DFT results

Within DFT (PBEsol), the (100) surface of ZrCoSi3 (space group Cmmm) (5.7 Å film) is found to have a density of states N(E) averaged over approximately EF ± 0.2 eV of 0.791 states/eV per atom.
Sc₂W₂C₃ (space group C2/m, no. 12) was studied in r²SCAN+SOC, where its density of states N(E) averaged over approximately EF ± 0.2 eV equals 0.305 states/eV per atom.
Within hybrid DFT (HSE06), TiMo₂Al (110) (space group F4̄3m, no. 216) (4.4 Å film) is found to have a density of states N(E) averaged over approximately EF ± 0.2 eV of 0.842 states/eV per atom.
Cr2Fe5 (space group I4/mmm) was studied in v2-sregTM, where its density of states N(E) averaged over approximately EF ± 0.2 eV equals 0.776 states/eV per atom, its spin polarization around the Fermi energy equals 29.52 % and its maximum atom-resolved spin moment equals 2.413 μB.
A (010) slab of NbW₂Mo (about 9 Å thick (on the ordered crystal's own axes), with V for the outermost Mo) was studied in DFT (r2SCAN), where its density of states N(E) averaged over approximately EF ± 0.2 eV equals 0.718 states/eV per atom.
Within DFT (PBEsol), the (100) surface of Fe2Ni5 (space group C2/c) (10.9 Å film) is found to have a density of states N(E) averaged over approximately EF ± 0.2 eV of 1.116 states/eV per atom, a spin polarization around the Fermi energy of -62.26 % and a maximum atom-resolved spin moment of 2.734 μB.
HfTiMnRh (110) (space group P4mm, no. 99) (6.5 Å film) was studied in DFT (r2SCAN) (remark: doubtful), where its density of states N(E) averaged over approximately EF ± 0.2 eV equals 0.835 states/eV per atom, its spin polarization around the Fermi energy equals -43.68 % and its maximum atom-resolved spin moment equals 3.394 μB.
Within DFT (PBEsol), the (110) surface of HfTi4MoN6 (space group C2/m) (8.6 Å film) is found to have a density of states N(E) averaged over approximately EF ± 0.2 eV of 0.437 states/eV per atom.
Pt₄Ag (100) (space group I4/m, no. 87) (9.4 Å film) was studied in vdW-DF3-opt2, where its density of states N(E) averaged over approximately EF ± 0.2 eV equals 1.512 states/eV per atom.
SrRh₂ (101̄0) (space group P6₃/mmc, no. 194) (9.3 Å film) was studied in r²SCAN-L, where its density of states N(E) averaged over approximately EF ± 0.2 eV equals 1.108 states/eV per atom.
Au₂Ga₂Sb (0001) (space group P6₃/mmc, no. 194) (19.2 Å film) was studied in MGGAC (remark: doubtful), where its density of states N(E) averaged over approximately EF ± 0.2 eV equals 0.260 states/eV per atom.
Nb₂Mo₃Si₁₀ (010) (space group Fmmm, no. 69) (8.0 Å film) was studied in hybrid DFT (HSE06), where its density of states N(E) averaged over approximately EF ± 0.2 eV equals 0.293 states/eV per atom.
Hf₄AuS₈ (001) (space group F4̄3m, no. 216) (5.2 Å film) was studied in DFT (r2SCAN), where its density of states N(E) averaged over approximately EF ± 0.2 eV equals 0.488 states/eV per atom.
Within hybrid DFT (HSE06), Ag₂CuAl (110) (space group P4mm, no. 99) (6.4 Å film) is found to have a density of states N(E) averaged over approximately EF ± 0.2 eV of 0.321 states/eV per atom.
Y₂PtIn (space group P4/mmm, no. 123) was studied in r²SCAN+SOC, where its density of states N(E) averaged over approximately EF ± 0.2 eV equals 0.561 states/eV per atom and its average Fermi velocity equals 5.234 10⁵ m/s.
Within HSE12s, the (10-10) surface of PdNiGe (space group P-62m) (21.5 Å film) is found to have a density of states N(E) averaged over approximately EF ± 0.2 eV of 0.225 states/eV per atom.
Within DFT (PBEsol), MgTi2Nb (space group P4/mmm) is found to have a density of states N(E) averaged over approximately EF ± 0.2 eV of 1.223 states/eV per atom and an average Fermi velocity of 2.726 10⁵ m/s.
Within DFT (r2SCAN), V₄MoIr₅ (110) (space group P4/mmm, no. 123) (3.9 Å film) (remark: doubtful) is found to have a density of states N(E) averaged over approximately EF ± 0.2 eV of 1.102 states/eV per atom.
VSn₂S₄Se₂ (space group C2/m, no. 12) was studied in rev-vdW-DF2, where its density of states N(E) averaged over approximately EF ± 0.2 eV equals 0.516 states/eV per atom, its spin polarization around the Fermi energy equals 64.08 % and its maximum atom-resolved spin moment equals 1.006 μB.
ordered LaGa₀.₅Al₂.₅ (010) (space group Amm2, no. 38) (9.9 Å film) was studied in hybrid DFT (HSE06) (remark: doubtful), where its density of states N(E) averaged over approximately EF ± 0.2 eV equals 0.445 states/eV per atom.
Y₃ScAl₄ (110) (space group P4/mmm, no. 123) (7.4 Å film) was studied in r²SCAN+D3(BJ)-ATM, where its density of states N(E) averaged over approximately EF ± 0.2 eV equals 0.894 states/eV per atom.
ZrIrAs (100) (space group Imm2, no. 44) (8.3 Å film) was studied in mBEEF, where its density of states N(E) averaged over approximately EF ± 0.2 eV equals 0.451 states/eV per atom.
Pd2Si (space group P4/nmm) was studied in r²SCAN+rVV10, where its density of states N(E) averaged over approximately EF ± 0.2 eV equals 0.127 states/eV per atom.
Within BLYP, Y₄RuIr₂ (101̄1) (space group R3̄m, no. 166) (8.1 Å film) is found to have a density of states N(E) averaged over approximately EF ± 0.2 eV of 0.577 states/eV per atom.